CeLaCd$_{3}$Pb$_{3}$ in P$\bar{4}$m2, tetragonal by rev-vdW-DF2 => density of states within about 0.2 eV of the Fermi energy 1.299 states/eV per atom
Ba$_{2}$IrCuGa$_{4}$ in Amm2, orthorhombic, same cell size and shape as Ba$_{2}$IrCuAl$_{4}$ by DFT-PBEsol => density of states within about 0.2 eV of the Fermi energy 0.584 states/eV per atom
Sc$_{5}$Pt$_{4}$Sn in P4/mmm, tetragonal by HSE12s => density of states within about 0.2 eV of the Fermi energy 0.393 states/eV per atom
ordered ScCuGe$_{0.5}$Si$_{0.5}$Sb in P$\bar{4}$m2, tetragonal by DFT (r2SCAN) => density of states within about 0.2 eV of the Fermi energy 0.440 states/eV per atom, polycrystalline shear modulus in the Voigt-Reuss-Hill approximation 40.96 GPa, VRH-averaged elastic modulus E 105.6 GPa, C$_{11}$ 149.9 GPa, C$_{12}$ 62.31 GPa, C$_{13}$ 66.47 GPa